DFT results

PBEsol predicts that HfZr3O8 (Pmm2) (-1.6% uniaxial strain along [010]) (remark: doubtful) has a hole effective mass m_h* harmonically averaged over directions of 1.166 mₑ. PBE gives rhombohedral GaScMg3O6 (R3m) (+0.75% shear, axes [1-100] and [0001]) a hole effective mass m_h* harmonically averaged over directions of 1.248 mₑ. rSCAN predicts that orthorhombic Ti2HfBa3O9 (Amm2) (under uniaxial strain of +1% in the [001] direction) (remark: doubtful) has a hole effective mass m_h* harmonically averaged over directions of 1.612 mₑ. r²SCAN predicts that MgCdZn2O4 (Pm) has a hole effective mass m_h* harmonically averaged over directions of 0.724 mₑ. WC predicts that Sr2ScNbO6 (I4/m) (+1.5% uniaxial strain along [100]) (remark: doubtful) has a hole effective mass m_h* harmonically averaged over directions of 2.053 mₑ. PBEsol predicts that rhombohedral AlInO3 (R32) (remark: doubtful) has a hole effective mass m_h* harmonically averaged over directions of 1.709 mₑ. GFN1-xTB (tight binding) gives rhombohedral SnSi4C5 (R3m) (-0.75% biaxial strain parallel to (10-10)) a hole effective mass m_h* harmonically averaged over directions of 1.197 mₑ, a strain energy per atom of 1.782 meV per atom and a half-trace of the in-plane stress tensor (compression negative) of -3.312 GPa. WC predicts that tetragonal CrLa2O6 (I-42m) (-1.5% biaxial strain parallel to (001)) (remark: doubtful) has a hole effective mass m_h* harmonically averaged over directions of 2.373 mₑ. LDA gives Ge2BiInS5 (P3m1) a hole effective mass m_h* harmonically averaged over directions of 1.287 mₑ. r²SCAN predicts that tetragonal Pb2ScSbO6 (P4/mmm) (+3.6% biaxial strain parallel to (100)) has a hole effective mass m_h* harmonically averaged over directions of 0.617 mₑ, a strain energy per atom of 29.83 meV per atom and a half-trace of the in-plane stress tensor (compression negative) of 9.379 GPa. WC predicts that trigonal AlGa2N3 (P-3m1) (at 8 gigapascals) (remark: doubtful) has a hole effective mass m_h* harmonically averaged over directions of 0.742 mₑ. PBE+D3(BJ) gives trigonal MoW3S2Se6 (P3m1) (+1.6% biaxial strain parallel to (0001)) (remark: doubtful: the gap is so narrow that the bands may be inverted) a hole effective mass m_h* harmonically averaged over directions of 0.969 mₑ. PBE predicts that monoclinic Zn2Be3Mg3S8 (C2/m) has a hole effective mass m_h* harmonically averaged over directions of 0.802 mₑ. r²SCAN gives monoclinic Th2N2BrCl (P2_1/m) (-3% biaxial strain parallel to (001)) (remark: doubtful) a hole effective mass m_h* harmonically averaged over directions of 1.135 mₑ. PBEsol predicts that orthorhombic NaOH (Pbcm) (+0.75% biaxial strain parallel to (010)) has a hole effective mass m_h* harmonically averaged over directions of 1.340 mₑ. r²SCAN predicts that Na3TaO8 (I-42m) (remark: doubtful) has a hole effective mass m_h* harmonically averaged over directions of 5.059 mₑ.